First-principles data

* NbC in P-6m2, on the lattice of NbN: PBE density of states within about 0.2 eV of the Fermi energy 0.743 states/eV per atom, Fermi-surface average of vF 3.987 10⁵ m/s, Voigt–Reuss–Hill shear modulus 123.3 GPa, Hill-averaged Young's modulus 330.0 GPa, single-crystal elastic constant C11 563.5 GPa, single-crystal elastic constant C12 239.3 GPa [observed: unstrained NbC (B1, Fm-3m): shear modulus = 188 GPa (300 K); unstrained NbC (Fm-3m): Young's modulus = 580 GPa]
* Cu3CSe in Amm2, no. 38, -1.6% uniaxial strain along [010]: PBE density of states within about 0.2 eV of the Fermi energy 0.498 states/eV per atom, strain energy 0.455 meV/atom, uniaxial tensile stress (negative in compression) -0.653 GPa